1. K4Pt2TeSe3 in Cm: PBEsol alloy formation enthalpy from the Immm parent compounds K2PtTe2 and K2PtSe2 10.29 meV/atom
2. BaNiCu2 in R3m: SevenNet-0 (machine-learned potential) shear modulus (VRH average) 19.52 GPa, Young's modulus (Voigt–Reuss–Hill average) 50.89 GPa, C11 110.9 GPa, C12 53.29 GPa, C13 12.26 GPa, C33 53.82 GPa
3. NbIr in P2_1/m, (0 0 1) facet, 9.8 Å film: r²SCAN WF 3.99 eV
4. WMoS2Te2 in P2_1/m, Sc_{Mo}, 1 in 4: vdW-DF3-opt2 average DOS within approximately ±0.4 eV of the Fermi level 0.395 states/eV per atom
5. MnCo5 in P4/mmm: r²SCAN average DOS within approximately ±0.2 eV of the Fermi level 0.747 states/eV per atom, degree of spin polarisation around EF -54.12 %, highest spin moment of any atom 3.103 Bohr magnetons
6. Ti3C in Immm: PBEsol average DOS within approximately ±0.2 eV of the Fermi level 0.938 states/eV per atom, mean magnitude of the group velocity on the Fermi surface 2.231 10⁵ m/s
7. CsLiCdO2 in P-1, (010) surface, 16.9 Å film: HSE06 average distance from each atom to its closest neighbor 2.238 Å, height difference between the highest and lowest nuclei in the film 15.50 Å, min. internuclear distance 1.912 Å
8. MnAu2Zn in Fm-3m, (1 1 0) facet, 8.9 Å film: WC computed VBM–CBM gap 0.00 eV
9. PbCd3S4 in Cm, (0 1 0) facet, 4.2 Å film: r²SCAN (remark: doubtful: this method may have relaxed the cell to another structure than the given one) computed minimum direct band gap 2.671 eV
10. SrCaAg4Ge2S8 in P222: r²SCAN mean atomic volume 22.2 Å^3/atom
11. NbFeNiGa in I-4m2, (1 0 0) facet, 5.8 Å film: PBEsol average DOS within approximately ±0.2 eV of the Fermi level 0.995 states/eV per atom
12. MgCdO2 in I-42d, neutral V_{O}, 32-atom cell, from the pure elements: SevenNet-l3i5 (machine-learned potential) E_f 3.91 eV
13. CdSiN2 in I-42d, (1 1 0) facet, 6.7 Å film: HSE06 E_surf 1.89 J/m²
14. monoclinic LaTaO4 in P2_1/c: SCAN0 computed largest energy gap near the Fermi level 6.017 eV, computed HOMO-LUMO energy gap ΔEHL 6.017 eV
15. CaCu2Ge in P6_3/mmc, (10-10) facet, 10.7 Å film: PBEsol E_surf 1.34 J/m²
16. ScGeTe3 in P2_1/m: HSE06 (remark: doubtful: it includes the strain energy of another functional's geometry) formation energy from the elements -0.69 eV/atom
17. SnZn2Sb2 in I4cm, (1 0 0) facet, 16.6 Å film: PBEsol WF 4.83 eV
18. Si2SSe3 in C2/m: HSE06+D3 mean atomic volume 29.2 Å^3/atom
19. Cr4InGeC2 in P-6m2: rMS-RPBEl average DOS within approximately ±0.4 eV of the Fermi level 0.897 states/eV per atom
20. HfCoGe in Pnma, (0 0 1) facet, 10.7 Å film: PBEsol average DOS within approximately ±0.2 eV of the Fermi level 0.906 states/eV per atom
21. YRh4Ge2 in P4_2/mnm: PET-OMAD-S (machine-learned potential) mean atomic volume 15.8 Å^3/atom
22. Pt2Cu in Cmcm, (1 0 0) facet, 7.5 Å film: LDA (remark: doubtful: it includes the strain energy of another functional's geometry) E_surf 2.30 J/m²
23. PdCo2NiGe2 in P3m1: PBEsol+DMFT largest screened d-shell local moment in the paramagnetic phase 0.317 Bohr magnetons, maximum instantaneous local moment of a d shell 1.443 Bohr magnetons, quasiparticle mass enhancement 1.524
24. ZrNiZn3 in P-1, Al_{Zn} (6-fold site), 1 in 18: r²SCAN+rVV10 average DOS within approximately ±0.4 eV of the Fermi level 0.506 states/eV per atom